With DFT (PBEsol), we obtain for a (001)-oriented film of Ba₄PtP (thickness ≈ 10 Å, indices referred to the ordered cell, Au substituted for the outermost Pt) a work function of 2.39 eV. With HSE06 hybrid DFT, we obtain for a (100)-oriented film of YbRu₂Si₂ (≈8-Å-thick layer) a work function of 4.39 eV. Calculations on the (111) surface plane of CrRh₃ [No. 221] (4.3 Å slab) with DFT (PBEsol) yield a work function of 5.07 eV. Calculations on the (101̄0) surface plane of W₆Ag [No. 148] (3.4 Å slab) with DFT (PBEsol) yield a work function of 4.75 eV. With AM05, we obtain for the (10-10) surface of SrLa2Cu6 [P6/mmm] (12.8 Å film) a work function of 2.85 eV. Calculations on the (110) surface of Zn3Al [P4/mmm] (11.8 Å film) with mBEEF (remark: doubtful) yield a work function of 4.60 eV. Calculations on a (001)-oriented film of Ni₃Bi₂Te₂ (thickness ≈ 12 Å, indices referred to the ordered cell, P substituted for the outermost Bi) with HSE06 hybrid DFT yield a work function of 4.93 eV. With WC, we obtain for the (100) surface plane of Ti₃Ge₂ [No. 127] (13.5 Å slab) a work function of 3.56 eV. Calculations on the (100) surface plane of ordered LaP₀.₈Sb₀.₂ [No. 12] (6.2 Å slab) with DFT (PBEsol) yield a work function of 3.05 eV. Calculations on a (11-20) film of BaAuGe (about 9 Å thick (on the ordered crystal's own axes), with La for the outermost Ba) with HSE06 hybrid DFT yield a work function of 3.73 eV. With vdW-DF-C09, we obtain for a (100)-oriented film of Au₄Ag₅In (thickness ≈ 7 Å, indices referred to the ordered cell, Cu substituted for the outermost Ag) a work function of 4.61 eV. With r2SCAN+rVV10, we obtain for the (010) surface plane of Y₄RhNi [No. 15] (13.1 Å slab) a work function of 3.03 eV. Calculations on the (110) surface plane of BaSrIn [No. 216] (8.6 Å slab) with HSE06 hybrid DFT yield a work function of 2.63 eV. Calculations on a (110)-oriented film of Zr₂TaFe (thickness ≈ 9 Å, Mn substituted for the outermost Fe) with DFT (PBEsol) yield a work function of 4.06 eV. Calculations on the (11-20) surface of La4Te3S [R-3m] (8.7 Å film) with DFT (PBEsol) yield a work function of 2.80 eV. With DFT (PBEsol), we obtain for the (001) surface plane of Sc₂RhGeSi [No. 12] (8.4 Å slab) a work function of 3.63 eV. Calculations on the (0001) surface plane of TaAlSi [No. 153] (11.2 Å slab) with HSE06 hybrid DFT yield a work function of 3.98 eV. With r2SCAN+SOC, we obtain for the (101̄0) surface plane of LaAu₂AgAl₂ [No. 164] (11.5 Å slab) a work function of 4.37 eV. Calculations on a (001)-oriented film of Mn₄GeS₈ (thickness ≈ 14 Å, indices referred to the ordered cell, Se substituted for the outermost S) with DFT (PBEsol) yield a work function of 4.47 eV. With HLE17, we obtain for the (110) surface plane of Pt₄Pd₄Zn [No. 139] (17.4 Å slab) a work function of 5.79 eV. Calculations on the (110) surface of Sc4RuPd3 [P4/mmm] (6.8 Å film) with HSE06 hybrid DFT yield a work function of 3.85 eV. With r2SCAN meta-GGA, we obtain for a neutral Se-on-Sb antisite (site 3 of 4) in a sheet of Bi2Sb4SeTe8 (30-atom cell) (remark: doubtful) a work function of 5.06 eV. Calculations on a (110)-oriented film of Ba₄Mg₅Y (thickness ≈ 12 Å, indices referred to the ordered cell, Ca substituted for the outermost Ba) with r2SCAN meta-GGA yield a work function of 3.00 eV. With r2SCAN meta-GGA, we obtain for the (101̄0) surface plane of Mg₆RhAg₂ [No. 164] (8.0 Å slab) a work function of 3.74 eV.